Simulation summary

optB88-vdW//rev-vdW-DF2 predicts that the reaction Mo(C6H6)(CO)3* + O* → Mo(cyclo[CCHCHCHCHCH])(CO)3* + OH* on Mo(110) (remark: the same calculation in rev-vdW-DF2 missed its lab check) has an activation energy relative to the separately adsorbed reactants of 2.55 eV.
optB88-vdW//rev-vdW-DF2 gives the reaction H2O* + O* → 2 OH* on Si-terminated PtSi(011) (axes b < a < c) (remark: the same calculation in rev-vdW-DF2 missed its lab check; the surface itself rearranges) an activation energy relative to the separately adsorbed reactants of 0.02 eV.
r²SCAN+rVV10//rev-vdW-DF2 gives the reaction Ir(Me-amd)(CO)2* + O* → Ir(CH3NC(CH3)NCH2)(CO)2* + OH* on Ir(111) (Me-amd: N,N'-dimethylacetamidinate) (remark: the same calculation in rev-vdW-DF2 missed its lab check) an activation energy relative to the separately adsorbed reactants of 1.35 eV.
rev-vdW-DF2 predicts that the reaction of adsorbed WO$_{2}$Cl$_{2}$ with adsorbed H to form adsorbed WO$_{2}$Cl and adsorbed HCl on the Si-terminated (112) surface of WSi$_{2}$ in the tetragonal structure (remark: this method missed its lab check) has an activation energy relative to the separately adsorbed reactants of 1.83 eV.
optB88-vdW//rev-vdW-DF2 gives the CH$_{2}$C + O → CHC + OH reaction with all species adsorbed on Rh(111) (remark: the same calculation in rev-vdW-DF2 missed its lab check) an activation energy relative to the separately adsorbed reactants of 1.57 eV.
RPBE//rev-vdW-DF2 predicts that the reaction Ru(EtCp)(dmpd)* + O* → Ru(dmpd)* + cyclo[C(CH2CH3)(O)CHCHCHCH]* on Ru(0001) precovered with 7.5 O per nm² (1.59 nm² cell, dmpd: 2,4-dimethylpentadienyl) (remark: the path may rise further; only an estimate, as no saddle converged) has an activation energy relative to the separately adsorbed reactants of 2.54 eV.
optB88-vdW//rev-vdW-DF2 gives the reaction Cu(P(CH3)3)(acac)* + O* → Cu(CH3C(O)CHC(CH2)O)(P(CH3)3)* + OH* on Cu(111) (acac: acetylacetonate) (remark: the same calculation in rev-vdW-DF2 missed its lab check) an activation energy relative to the separately adsorbed reactants of 0.49 eV.
rev-vdW-DF2 predicts that the surface reaction Al(CH$_{3}$)$_{2}$Cl(ads) + TaI$_{5}$(ads) → Al(CH$_{3}$)$_{2}$ClI(ads) + TaI$_{4}$(ads) on Al-terminated Al$_{3}$Ta(110) (remark: this method missed its lab check; close to its periodic image, so may depend on the cell's size; further bonds break past the saddle) has an activation energy relative to the separately adsorbed reactants of 0.76 eV.
optB88-vdW//rev-vdW-DF2 gives the reaction Co(Me-amd)2* + O* → Co(CH3NC(CH3)NCH2)(Me-amd)* + OH* on Co(0001) (Me-amd: N,N'-dimethylacetamidinate) (remark: the same calculation in rev-vdW-DF2 missed its lab check) an activation energy relative to the separately adsorbed reactants of 1.15 eV.
r²SCAN+rVV10//rev-vdW-DF2 gives the reaction Co(tmeda)Cl2* + Si* → Co(tmeda)Cl* + SiCl* on Si-terminated CoSi2(111) (tmeda: tetramethylethylenediamine) (remark: the same calculation in rev-vdW-DF2 missed its lab check; only an estimate, as no saddle converged) an activation energy relative to the separately adsorbed reactants of 0.22 eV.
optB88-vdW//rev-vdW-DF2 gives the surface reaction TiI4* + SiH3* ⟶ TiI3* + SiH3I* on the Si-terminated C54-TiSi2(111) slab (remark: the same calculation in rev-vdW-DF2 missed its lab check) an activation energy relative to the separately adsorbed reactants of 0.44 eV.
RPBE//rev-vdW-DF2 predicts that the reaction RhF6* + Si* → RhF5* + SiF* on Si-terminated MnP-type RhSi(011) (axes b < a < c) (remark: the path may rise further; a lower minimum lies just before the saddle; only an estimate, as no saddle converged) has an activation energy relative to the separately adsorbed reactants of 0.10 eV.
RPBE//rev-vdW-DF2 predicts that Ta(CH$_{3}$)$_{3}$(NH$_{2}$)Cl$_{2}$* + H* → Ta(CH$_{3}$)$_{2}$(NH$_{2}$)Cl$_{2}$* + CH$_{4}$* on the N-terminated ε-TaN(10$\bar{1}$1) surface (remark: a bond is so stretched that an adsorbate may be little more than its pieces; a pose with a barely broken bond is lower; the barrier may be far too high, as the path may not begin at the reactant's lowest pose; the path may not begin at the reactant's pose) has an activation energy relative to the separately adsorbed reactants of 1.39 eV.
rev-vdW-DF2 gives the reaction Al(C2H5)* + H* → Al* + C2H6* on Al/Co-terminated CoAl(110) (remark: this method missed its lab check) an activation energy relative to the separately adsorbed reactants of 1.88 eV.
optB88-vdW//rev-vdW-DF2 predicts that the reaction of adsorbed H$_{2}$ with adsorbed Cl to give adsorbed HCl and adsorbed H on the Si-terminated (110) surface of Mo$_{3}$Si (remark: the same calculation in rev-vdW-DF2 missed its lab check; the top lies below the separated reactants or products) has an activation energy relative to the separately adsorbed reactants of 0.99 eV.
rev-vdW-DF2 predicts that the reaction Ni(CH2CHCH2)(Cp)* + H* → Ni(CH2CHCH2)* + CpH* on Ni(111) (remark: this method missed its lab check; the path may rise further; a lower path, on which other bonds change too, may exist; only an estimate, as no saddle converged) has an activation energy relative to the separately adsorbed reactants of 0.48 eV.
r²SCAN+rVV10//rev-vdW-DF2 gives the TiI4* + AlCl2* ⟶ AlCl2I* + TiI3* step at the Al-terminated γ-TiAl (110) slab (remark: the same calculation in rev-vdW-DF2 missed its lab check; the energy of spin polarization is rev-vdW-DF2's; an adsorbed state has a lower form, perhaps behind a barrier; DFT didn't follow the whole path; the slab's lower magnetic state isn't used) an activation energy relative to the separately adsorbed reactants of 0.05 eV.
RPBE//rev-vdW-DF2 gives the reaction NH3* + F* → NH2* + HF* on Al/Ir-terminated IrAl(110) (remark: a lower minimum lies just before the saddle) an activation energy relative to the separately adsorbed reactants of 1.25 eV.
rev-vdW-DF2 predicts that the reaction H2* + F* → HF* + H* on Mo/N-terminated β-Mo2N(001) (remark: this method missed its lab check) has an activation energy relative to the separately adsorbed reactants of 1.18 eV.
RPBE//rev-vdW-DF2 gives Al(N(CH3)2)2 + RhCl(PF3)2 → Al(N(CH3)2)2Cl + Rh(PF3)2 (all species adsorbed, RhAl(110), Al/Rh termination) (remark: only an estimate, as no saddle converged; further bonds break past the saddle) an activation energy relative to the separately adsorbed reactants of 1.54 eV.
optB88-vdW//rev-vdW-DF2 gives the reaction H2* + O* → OH* + H* on Mo/Si-terminated tetragonal MoSi2(110) (remark: the same calculation in rev-vdW-DF2 missed its lab check) an activation energy relative to the separately adsorbed reactants of 1.07 eV.
rev-vdW-DF2 predicts that the reaction NiCl2* + SiCl3* → NiCl* + SiCl4* on Ni-terminated δ-Ni2Si(100) (axes b < a < c) (remark: this method missed its lab check; further bonds break past the saddle) has an activation energy relative to the separately adsorbed reactants of 1.12 eV.
rev-vdW-DF2 predicts that the abstraction of one CH$_{3}$CH(CH$_{2}$)CH$_{3}$ ligand from Al(CH$_{3}$CH(CH$_{2}$)CH$_{3}$)3Br* by ScBr$_{2}$* to yield Al(CH$_{3}$CH(CH$_{2}$)CH$_{3}$)2Br* and Sc(CH$_{3}$CH(CH$_{2}$)CH$_{3}$)Br$_{2}$* on Al/Sc-terminated Al$_{3}$Sc(111) (remark: this method missed its lab check; the saddle is only one stage's, and another may be higher; DFT didn't follow the whole path) has an activation energy relative to the separately adsorbed reactants of 0.63 eV.
optB88-vdW//rev-vdW-DF2 gives Ni(tmeda)Cl$_{2}$* + Al(C$_{2}$H$_{5}$)$_{2}$* → Ni(tmeda)Cl* + Al(C$_{2}$H$_{5}$)$_{2}$Cl* on the Al/Ni-terminated NiAl(110) surface (tmeda: tetramethylethylenediamine) (remark: the same calculation in rev-vdW-DF2 missed its lab check; further bonds break past the saddle) an activation energy relative to the separately adsorbed reactants of 0.11 eV.